Zn3V2O8 (zinc orthovanadate) (#64), (100) plane strained biaxially by +2.4%, remaining dimensions unchanged | r2SCAN (remark: doubtful) | directional harmonic mean hole mass ⟨1/m_h*⟩⁻¹: 1.565 m₀
Li6CdO4 (#137), using the Li6ZnO4 cell parameters | SCAN | directional harmonic mean hole mass ⟨1/m_h*⟩⁻¹: 1.931 m₀
Ba2BiSbO6 (Fm-3m), +2.4% biaxial strain in the (001) plane, other dimensions held | PBEsol+D3 | directional harmonic mean hole mass ⟨1/m_h*⟩⁻¹: 0.692 m₀ | strain energy: 17.87 meV atom⁻¹ | average in-plane normal stress (+ tensile, − compressive): 6.983 GPa
InS, sheet, -0.8% uniaxial strain in its plane, at right angles to a shortest lattice vector | PBE (remark: doubtful) | directional harmonic mean hole mass ⟨1/m_h*⟩⁻¹: 3.908 m₀
Ti3GeO8 (#65), +2.4% (010) biaxial strain | PBE | directional harmonic mean hole mass ⟨1/m_h*⟩⁻¹: 2.082 m₀ | strain energy: 19.59 meV atom⁻¹ | average in-plane normal stress (+ tensile, − compressive): 12.00 GPa
WSeTe (#187), -0.75% (0001) biaxial strain | rev-vdW-DF2 | directional harmonic mean hole mass ⟨1/m_h*⟩⁻¹: 0.651 m₀ | strain energy: 1.600 meV atom⁻¹ | average in-plane normal stress (+ tensile, − compressive): -1.440 GPa
HfGe2TiO8 (C2/m), +1% biaxial strain in the (010) plane | GLLB-SC | directional harmonic mean hole mass ⟨1/m_h*⟩⁻¹: 2.107 m₀
CdSn2ZnO4 (Imm2), at 3 GPa | r2SCAN+rVV10 (remark: doubtful) | directional harmonic mean hole mass ⟨1/m_h*⟩⁻¹: 0.439 m₀